bare monoclinic HfO2(-111), reaction H2O → OH* + H* (dissociative adsorption), 1.31 nm² cell
functional: r2SCAN+rVV10
remark: charges from the smooth valence density
Bader charge on the reacting Hf atom in the transition state: 2.68 e
Bader charge on the reacting H atom in the transition state: 0.65 e

SiO2(101) (α-cristobalite, 4.9 single silanols/nm²), reaction O-Hf(OiPr)3* → O-HfH(OiPr)2* + Me2C=O (β-hydride elimination; following O-H* + Hf(OiPr)4 → O-Hf(OiPr)3* + iPrOH; the grafted Hf is bonded to one O and one OH of the surface), 1.63 nm² supercell
functional: r2SCAN+rVV10
remark: charges from the smooth valence density
Bader charge on the reacting Hf atom in the transition state: 2.56 e
Bader charge on the reacting C atom in the transition state: 0.90 e
Bader charge on the reacting O atom in the transition state: -1.25 e
Bader charge on the reacting H atom in the transition state: -0.55 e